Y2NiPd3Ge4 in P-4m2
functional: DFT-r2SCAN
yttrium electric field gradient (V_zz): 3.00 ×10²¹ V/m²
(V_xx − V_yy)/V_zz at the Y site: 0.03
nickel electric field gradient (V_zz): -0.31 ×10²¹ V/m²
(V_xx − V_yy)/V_zz at the Ni site: 0.00
Ni quadrupolar coupling constant C_Q (absolute value): 1.21 MHz
maximum nickel nuclear quadrupole resonance (NQR) frequency: 0.605 MHz